Simulation summary

With LAK, we obtain for an O vacancy in a stack of amorphous SiO2 between TaN(001) electrodes with 4.0 more O per nm² (3.9 Å from the electrode's outer plane at interface 2, in the amorphous SiO2, at a site bonded to 2 Si, 8.0×10¹³ per cm²) (remark: one site in one model; in the electrode's N vacancy, the O ends in a void beside the site; not checked against measurements) an O scavenging energy with the electrode interior taking up this site's O interstitially (negative = energy gain) of 2.30 eV and an O scavenging energy, site to pre-existing electrode N vacancy (negative if favorable) of 2.62 eV.